Computed values

[PET-OMat-S (machine-learned potential)] hexagonal intermetallic Fe₁₂SnPbBi₂ (P6̄m2): C44 = 51.05 GPa, highest zone-center phonon frequency of the computed cell = 249.5 cm⁻¹, energy relative to the composition-weighted average of Fe₆SnBi and Fe₆PbBi in their P6̄m2 forms = 2.578 meV atom⁻¹, isotropic Poisson ratio (VRH) = 0.280, speed of sound (longitudinal, polycrystalline) = 3.768 km/s, shear sound speed (polycrystalline) = 2.083 km/s
[PET-OMat-S (machine-learned potential)] monoclinic nickel indium antimonide (Ni₃In₂Sb₂) (C2/m) (remark: without LO-TO splitting): ω_max(Γ) = 220 cm⁻¹
[PET-MAD-S 1.6 (machine-learned potential)] tetragonal intermetallic RuRhAl₂ (P4/mmm), neutral ruthenium-site vacancy, pure-element reservoirs, 32-atom supercell: defect formation enthalpy ΔHf = 1.63 eV
[PBEsol] 312 MAX phase Ti₃C₂Ge, titanium-site zirconium (6-fold site), 1 of 24 replaced: substitution energy E_sub = 0.55 eV